Calculated properties

formula	space group	method	second-order elastic constant C<sub>33</sub> [GPa]	second-order elastic constant C<sub>44</sub> [GPa]	Poisson's ratio (Voigt–Reuss–Hill average)	aggregate compressional wave velocity V<sub>P</sub> [km/s]	transverse wave speed c<sub>T</sub> in a polycrystalline solid [km/s]	Debye characteristic temperature from elastic data [K]
Rb<sub>2</sub>ClI	P4/mmm, No. 123	revPBE+D3(BJ)	35.24	5.68	0.263	2.700	1.531	152.6